First-principles data

Within PET-MAD-S 1.6 (machine-learned potential), GaSb (space group I-4m2, tetragonal) is found to have a bulk modulus B of 59 GPa. Experimentally, GaSb (4-coordinated, F-43m) has a bulk modulus of 56.1 GPa.

ordered Zn0.75Hg0.25Se (space group Fmm2, orthorhombic) (Amm2 order) was studied in Stillinger-Weber (force field), where its S-wave velocity of the polycrystalline material equals 2.042 km s⁻¹ and its θ_D from the mean sound velocity equals 236.1 K.